Calculated properties

SrZrAs2 in R-3m, neutral Sr vacancy, 28-atom cell, from the pure elements by DFT (PBEsol) => formation energy 4.03 eV
CoCuAl2 in Pmn21 by DFT (PBEsol) => volume 12.2 Å³ per atom
NaFeO2 in C2/m by BLYP => largest spin moment on one atom 3.707 μB [observed: NaFeO2 (β, Pna21): ordered moment = 4.2 μB (for Fe, 290 K)]
(0001)-oriented hexagonal close-packed Li surface, 10.2 Å slab by DFT-LDA (remark: doubtful: it includes the strain energy of another functional's geometry) => surface energy 0.55 J/m²